compound & space group & theory & net spin moment [μB/atom] \\
\hline
TlNpO4 & C2/c & r²SCAN & 0.0 \\